First-principles data

Q: What does r2SCAN give for an O atom (bonded to 2 In, 1 Ga and 1 Zn; 3.76 Å from the defect) at interstitial H (charge -1; as a hydroxyl; nearest metals Ga at 2.4 Å, In at 2.7 Å, Ga at 2.8 Å, Ga at 3.0 Å and Ga at 3.0 Å) in non-crystalline In–Ga–Zn oxide with [In]:[Ga]:[Zn] = 3:2:1 (remark: not checked against measurements; a learned potential made the glass; metals trap two of the electrons, and in HSE06 such forms are almost never as stable as charge +1; without the cell's charged background, about 0.2 eV higher per unit of positive charge; with the core hole its sign may differ)?
A: The initial-state O 1s binding-energy shift (relative to its element's mean in the defect-free film) is 0.21 eV and the initial-state O 1s binding-energy shift (relative to the same atom without the defect) is 0.20 eV.

Q: What does r2SCAN give for an O atom (neighbours In at 2.06 Å (which has 5 O), In at 2.08 Å (5 O), In at 2.17 Å (4 O); 2.54 Å from the defect) at interstitial H (charge -1; as H on metal; nearest metals In at 1.9 Å, Zn at 2.0 Å, In at 2.2 Å, In at 3.0 Å and In at 3.4 Å) in indium zinc oxide (amorphous, 1 In per 1 Zn) (remark: not checked against measurements; a learned potential made the glass; usually not the lowest form at this charge; includes a lasting rearrangement of the glass; without the cell's charged background, about 0.2 eV higher per unit of positive charge; with the core hole its sign may differ)?
A: The initial-state O 1s binding-energy shift (relative to its element's mean in the defect-free film) is -0.32 eV and the initial-state O 1s binding-energy shift (relative to the same atom without the defect) is -0.53 eV.

Task: estimate the r2SCAN result for an O atom (bonded to 2 Ga and 1 Zn; 3.16 Å from the defect) at interstitial H (charge -1; as a hydroxyl; nearest metals Zn at 2.4 Å, Zn at 2.5 Å, Ga at 2.6 Å, Zn at 2.7 Å and Ga at 2.9 Å) in gallium zinc oxide (amorphous, 1 Ga per 1 Zn) (remark: not checked against measurements; a learned potential made the glass; metals trap two of the electrons; without the cell's charged background, about 0.2 eV higher per unit of positive charge; with the core hole its sign may differ).
Answer: initial-state O 1s binding-energy shift (relative to its element's mean in the defect-free film) 0.07 eV and initial-state O 1s binding-energy shift (relative to the same atom without the defect) -0.13 eV

Q: What does r2SCAN give for an O atom (bonded to 4 Zn; 2.93 Å from the defect) at an O vacancy holding one H (charge +1; as H on metal; the missing O was bonded to 2 In and 2 Zn; nearest metals Zn at 1.8 Å, In at 2.0 Å, In at 2.5 Å, Zn at 2.7 Å and In at 3.5 Å) in non-crystalline In–Ga–Zn oxide with [In]:[Ga]:[Zn] = 2:1:3 (remark: not checked against measurements; a learned potential made the glass; without the cell's charged background, about 0.2 eV higher per unit of positive charge; with the core hole its sign may differ)?
A: The initial-state O 1s binding-energy shift (relative to its element's mean in the defect-free film) is 0.11 eV and the initial-state O 1s binding-energy shift (relative to the same atom without the defect) is 0.15 eV.

Task: estimate the r2SCAN result for an O atom (bonded to 2 In and 1 Ga; 2.91 Å from the defect) at interstitial H (charge -1; as H on metal; nearest metals In at 1.8 Å, In at 2.0 Å, Ga at 2.4 Å, Ga at 3.3 Å and Ga at 3.6 Å) in indium gallium oxide (amorphous, 2 In per 1 Ga) (remark: not checked against measurements; a learned potential made the glass; usually not the lowest form at this charge; without the cell's charged background, about 0.2 eV higher per unit of positive charge; with the core hole its sign may differ).
Answer: initial-state O 1s binding-energy shift (relative to its element's mean in the defect-free film) -0.59 eV and initial-state O 1s binding-energy shift (relative to the same atom without the defect) 0.12 eV

Q: What does r2SCAN give for an O atom (bonded to 3 Ga; 3.93 Å from the defect) at an O vacancy holding one H (charge +1; as H on metal; the missing O was bonded to 3 Ga; nearest metals Ga at 1.9 Å, Ga at 2.0 Å, Ga at 2.1 Å, Ga at 3.0 Å and Ga at 3.5 Å) in gallium zinc oxide (amorphous, 5 Ga per 1 Zn) (remark: not checked against measurements; a learned potential made the glass; without the cell's charged background, about 0.2 eV higher per unit of positive charge; with the core hole its sign may differ)?
A: The initial-state O 1s binding-energy shift (relative to its element's mean in the defect-free film) is -0.01 eV and the initial-state O 1s binding-energy shift (relative to the same atom without the defect) is 0.28 eV.

Q: What does r2SCAN give for an O atom (bonded to 2 Ga and 1 Zn; 1.63 Å from the defect) at an O vacancy holding two H (charge +2; as one H on metal and a hydroxyl; the missing O was bonded to 3 Ga and 1 Zn; nearest metals Ga at 1.8 Å, Ga at 2.0 Å, Ga at 2.4 Å, Zn at 2.7 Å and Ga at 3.5 Å) in non-crystalline In–Ga–Zn oxide with [In]:[Ga]:[Zn] = 1:4:1 (remark: not checked against measurements; a learned potential made the glass; without the cell's charged background, about 0.2 eV higher per unit of positive charge; with the core hole its sign may differ)?
A: The initial-state O 1s binding-energy shift (relative to its element's mean in the defect-free film) is 0.09 eV and the initial-state O 1s binding-energy shift (relative to the same atom without the defect) is 0.91 eV.

Task: estimate the r2SCAN result for an O atom (bonded to 1 In and 2 Ga; to 1 In and 3 Ga without the defect; 3.65 Å from the defect) at interstitial H (charge -1; as a hydroxyl; nearest metals Ga at 2.3 Å, Zn at 2.5 Å, In at 2.6 Å, Ga at 3.1 Å and In at 3.1 Å) in non-crystalline In–Ga–Zn oxide with [In]:[Ga]:[Zn] = 2:3:1 (remark: not checked against measurements; a learned potential made the glass; metals trap two of the electrons, and in HSE06 such forms are almost never as stable as charge +1; includes a lasting rearrangement of the glass; without the cell's charged background, about 0.2 eV higher per unit of positive charge; with the core hole its sign may differ).
Answer: initial-state O 1s binding-energy shift (relative to its element's mean in the defect-free film) 0.03 eV and initial-state O 1s binding-energy shift (relative to the same atom without the defect) -0.61 eV

Q: What does r2SCAN give for an O atom (bonded to 2 In and 2 Zn; 2.97 Å from the defect) at an O vacancy holding two H (charge 0; as two H on metals; the missing O was bonded to 1 In and 2 Zn; nearest metals Zn at 2.0 Å, In at 2.1 Å, Zn at 2.3 Å, In at 3.4 Å and In at 3.4 Å) in indium zinc oxide (amorphous, 2 In per 1 Zn) (remark: not checked against measurements; a learned potential made the glass; with the core hole its sign may differ)?
A: The initial-state O 1s binding-energy shift (relative to its element's mean in the defect-free film) is 0.12 eV and the initial-state O 1s binding-energy shift (relative to the same atom without the defect) is -0.24 eV.

Task: estimate the r2SCAN result for an O atom (bonded to 1 Ga and 2 Zn; 3.90 Å from the defect) at interstitial H (charge -1; as H on metal; nearest metals Ga at 1.6 Å, Zn at 1.8 Å, Ga at 3.0 Å, Ga at 3.1 Å and Ga at 3.2 Å) in gallium zinc oxide (amorphous, 2 Ga per 1 Zn) (remark: not checked against measurements; a learned potential made the glass; usually not the lowest form at this charge; includes a lasting rearrangement of the glass; without the cell's charged background, about 0.2 eV higher per unit of positive charge; with the core hole its sign may differ).
Answer: initial-state O 1s binding-energy shift (relative to its element's mean in the defect-free film) -0.64 eV and initial-state O 1s binding-energy shift (relative to the same atom without the defect) -0.08 eV

Q: What does r2SCAN give for an O atom (bonded to 1 In and 2 Ga; 3.62 Å from the defect) at an O vacancy holding two H (charge 0; as two H on metals; the missing O was bonded to 3 Ga; nearest metals Ga at 1.9 Å, Ga at 1.9 Å, Ga at 2.1 Å, Ga at 3.1 Å and Ga at 3.6 Å) in indium gallium oxide (amorphous, 1 In per 5 Ga) (remark: not checked against measurements; a learned potential made the glass; with the core hole its sign may differ)?
A: The initial-state O 1s binding-energy shift (relative to its element's mean in the defect-free film) is -0.25 eV and the initial-state O 1s binding-energy shift (relative to the same atom without the defect) is 0.01 eV.

Task: estimate the r2SCAN result for an O atom (bonded to 2 In and 2 Ga; 3.46 Å from the defect) at interstitial H (charge +1; as a hydroxyl; nearest metals Ga at 2.3 Å, Ga at 2.4 Å, In at 2.5 Å, Ga at 3.0 Å and In at 3.0 Å) in indium gallium oxide (amorphous, 1 In per 2 Ga) (remark: not checked against measurements; a learned potential made the glass; without the cell's charged background, about 0.2 eV higher per unit of positive charge; with the core hole its sign may differ).
Answer: initial-state O 1s binding-energy shift (relative to its element's mean in the defect-free film) -0.03 eV and initial-state O 1s binding-energy shift (relative to the same atom without the defect) 0.28 eV

Task: estimate the r2SCAN result for an O atom (bonded to 2 In and 2 Zn; 2.78 Å from the defect) at an O vacancy holding one H (charge -1; as H on metal; the missing O was bonded to 1 In, 1 Ga and 2 Zn; nearest metals Zn at 1.6 Å, Ga at 1.7 Å, Zn at 2.0 Å, In at 2.6 Å and Zn at 3.2 Å) in non-crystalline In–Ga–Zn oxide with [In]:[Ga]:[Zn] = 4:2:3 (remark: not checked against measurements; a learned potential made the glass; it may ionize in a larger cell; metals trap two of the electrons, and in HSE06 such forms are almost never as stable as charge +1; without the cell's charged background, about 0.2 eV higher per unit of positive charge; with the core hole its sign may differ).
Answer: initial-state O 1s binding-energy shift (relative to its element's mean in the defect-free film) 0.29 eV and initial-state O 1s binding-energy shift (relative to the same atom without the defect) 0.03 eV

Task: estimate the r2SCAN result for an O atom (bonded to 1 In and 3 Zn; 3.53 Å from the defect) at an O vacancy (charge +2; the missing O was bonded to 1 In and 3 Zn; nearest metals Zn at 2.3 Å, Zn at 2.3 Å, Zn at 2.5 Å, In at 2.5 Å and Zn at 3.1 Å) in indium zinc oxide (amorphous, 1 In per 3 Zn) (remark: not checked against measurements; a learned potential made the glass; includes a lasting rearrangement of the glass; without the cell's charged background, about 0.2 eV higher per unit of positive charge; with the core hole its sign may differ).
Answer: initial-state O 1s binding-energy shift (relative to its element's mean in the defect-free film) 0.25 eV and initial-state O 1s binding-energy shift (relative to the same atom without the defect) 0.35 eV

Q: What does r2SCAN give for an O atom (bonded to 3 In and 1 Zn; 2.69 Å from the defect) at an O vacancy holding one H (charge -1; as H on metal; the missing O was bonded to 3 In and 1 Zn; nearest metals In at 2.1 Å, In at 2.1 Å, In at 2.4 Å, Zn at 2.4 Å and Zn at 3.0 Å) in InGaZnO4 with an amorphous structure (remark: not checked against measurements; a learned potential made the glass; it may ionize in a larger cell; metals trap two of the electrons, and in HSE06 such forms are almost never as stable as charge +1; without the cell's charged background, about 0.2 eV higher per unit of positive charge; with the core hole its sign may differ)?
A: The initial-state O 1s binding-energy shift (relative to its element's mean in the defect-free film) is -0.14 eV and the initial-state O 1s binding-energy shift (relative to the same atom without the defect) is -0.01 eV.

Task: estimate the r2SCAN result for an O atom (bonded to 4 In; 3.38 Å from the defect) at interstitial H (charge -1; as a hydroxyl; nearest metals In at 2.7 Å, In at 2.8 Å, Zn at 2.9 Å, In at 3.2 Å and In at 3.3 Å) in non-crystalline In–Ga–Zn oxide with [In]:[Ga]:[Zn] = 10:1:1 (remark: not checked against measurements; a learned potential made the glass; it may ionize in a larger cell; metals trap two of the electrons, and in HSE06 such forms are almost never as stable as charge +1; without the cell's charged background, about 0.2 eV higher per unit of positive charge; with the core hole its sign may differ).
Answer: initial-state O 1s binding-energy shift (relative to its element's mean in the defect-free film) -0.09 eV and initial-state O 1s binding-energy shift (relative to the same atom without the defect) -0.06 eV

Q: What does r2SCAN give for an O atom (bonded to 2 In, 1 Ga and 1 Zn; 2.48 Å from the defect) at interstitial H (charge -1; as H on metal; nearest metals Ga at 1.6 Å, Zn at 1.8 Å, In at 2.5 Å, Zn at 2.7 Å and Ga at 3.1 Å) in amorphous In-Ga-Zn oxide (In:Ga:Zn = 4:1:1) (remark: not checked against measurements; a learned potential made the glass; usually not the lowest form at this charge; includes a lasting rearrangement of the glass; without the cell's charged background, about 0.2 eV higher per unit of positive charge; with the core hole its sign may differ)?
A: The initial-state O 1s binding-energy shift (relative to its element's mean in the defect-free film) is 0.20 eV and the initial-state O 1s binding-energy shift (relative to the same atom without the defect) is -0.10 eV.

Task: estimate the r2SCAN result for an O atom (bonded to 1 In and 2 Ga; 3.95 Å from the defect) at an O vacancy with two H 2.2 and 4.7 Å away (charge +2; as one H on metal and a hydroxyl; the missing O was bonded to 2 In, 1 Ga and 1 Zn; the metals nearest to the vacant site are Zn at 2.0 Å, Ga at 2.1 Å, In at 2.5 Å, In at 2.9 Å and Ga at 3.2 Å) in non-crystalline In–Ga–Zn oxide with [In]:[Ga]:[Zn] = 1:2:1 (remark: not checked against measurements; a learned potential made the glass; without the cell's charged background, about 0.2 eV higher per unit of positive charge; with the core hole its sign may differ).
Answer: initial-state O 1s binding-energy shift (relative to its element's mean in the defect-free film) 0.32 eV and initial-state O 1s binding-energy shift (relative to the same atom without the defect) -0.09 eV

Task: estimate the r2SCAN result for an O atom (bonded to 3 In; 3.31 Å from the defect) (the higher in shift of 2 such) at interstitial H (charge +1; as a hydroxyl; nearest metals In at 2.7 Å, In at 2.7 Å, In at 2.7 Å, In at 3.2 Å and In at 3.8 Å) in In2O3 with an amorphous structure (remark: not checked against measurements; a learned potential made the glass; the structure isn't a minimum in HSE06; without the cell's charged background, about 0.2 eV higher per unit of positive charge; with the core hole its sign may differ).
Answer: initial-state O 1s binding-energy shift (relative to its element's mean in the defect-free film) -0.19 eV and initial-state O 1s binding-energy shift (relative to the same atom without the defect) 0.32 eV

Task: estimate the r2SCAN result for an O atom (neighbours Zn at 1.97 Å (which has 4 O), In at 2.07 Å (5 O), Zn at 2.08 Å (5 O)) in indium zinc oxide (amorphous, 1 In per 5 Zn) (defect-free, quenched sample 6) (remark: not checked against measurements; a learned potential made the glass).
Answer: initial-state O 1s binding-energy shift (relative to its element's mean in the defect-free film) -0.37 eV

Q: What does r2SCAN give for an O atom (bonded to 1 In, 1 Ga and 1 Zn; 3.58 Å from the defect) at an O vacancy (charge 0; the missing O was bonded to 2 In and 1 Ga; nearest metals In at 1.5 Å, In at 2.0 Å, Ga at 2.1 Å, Ga at 3.2 Å and Zn at 3.4 Å) in non-crystalline In–Ga–Zn oxide with [In]:[Ga]:[Zn] = 2:1:2 (remark: not checked against measurements; a learned potential made the glass; with the core hole its sign may differ)?
A: The initial-state O 1s binding-energy shift (relative to its element's mean in the defect-free film) is -0.64 eV and the initial-state O 1s binding-energy shift (relative to the same atom without the defect) is -0.45 eV.

Q: What does r2SCAN give for an O atom (neighbours Zn at 1.97 Å (which has 4 O), Zn at 2.03 Å (4 O), Zn at 2.03 Å (4 O), Zn at 2.12 Å (4 O); 2.58 Å from the defect) at interstitial H (charge -1; as H on metal; nearest metals Zn at 1.5 Å, Zn at 2.0 Å, Zn at 2.7 Å, Zn at 2.8 Å and Zn at 3.0 Å) in amorphous Ga-Zn oxide (Ga:Zn = 1:5) (remark: not checked against measurements; a learned potential made the glass; usually not the lowest form at this charge; without the cell's charged background, about 0.2 eV higher per unit of positive charge; with the core hole its sign may differ)?
A: The initial-state O 1s binding-energy shift (relative to its element's mean in the defect-free film) is -0.41 eV and the initial-state O 1s binding-energy shift (relative to the same atom without the defect) is -0.79 eV.